formula; space group; lab value; functional; longitudinal sound speed in the polycrystalline material [km s⁻¹]; v_t (polycrystal) [km s⁻¹]; elastic Debye temperature θ_D [K]
cubic Mn3MgC; Pm-3m; -; PET-OMat-S (machine-learned potential); 6.101; 3.460; 503.4
triclinic Ga4Al2As5P; P1; -; GFN1-xTB (tight binding); 4.787; 2.653; 309.8
zinc-blende mercury(II) telluride; -; longitudinal speed of sound = 2.76 km/s (298 K), Debye temperature = 143 K (zincblende, T → 0 limit, from elastic constants, ultrasonic pulse superposition); PET-OMAD-S (machine-learned potential); 2.501; 1.061; 109.5
W (wolfram); -; longitudinal speed of sound = 5.41 km/s, transverse speed of sound = 2963 m/s (isotropic, derived from tabulated elastic moduli), Debye temperature = 405 K (calorimetric, from specific heat at very low temperatures); MACE-MPA-0 (machine-learned potential); 5.462; 2.812; 372.0
AlSb (aluminium antimonide); -; longitudinal speed of sound = 4.85 km/s (298 K), transverse speed of sound = 2.84 km/s, Debye temperature = 292 K (zincblende, 300 K); PBE+D4; 4.711; 2.630; 283.2
cubic strontium tin oxide; Pm-3m; -; RPBE+D3; 6.413; 3.751; 513.0
antiperovskite Sr3PbO; Pm-3m; -; MACE-MPA-0 (machine-learned potential); 3.937; 2.414; 261.4
cubic ordered Mg0.5Zn0.5Al2Se4; F-43m; -; DFT-PBEsol; 4.952; 2.606; 311.8
cubic ordered AlAs0.75P0.25; P-43m; -; GFN1-xTB (tight binding); 5.598; 2.948; 352.8
B2 AlRu; Pm-3m; -; PET-MAD-S 1.6 (machine-learned potential); 6.546; 3.666; 513.5
rock-salt calcium monotelluride; -; -; DFT-PBEsol; 4.088; 2.386; 250.2
rock-salt tin monotelluride; -; longitudinal speed of sound = 3005 m/s, transverse speed of sound = 1838 m/s, Debye temperature = 140 K (cubic); DFT-PBE; 3.548; 2.118; 218.5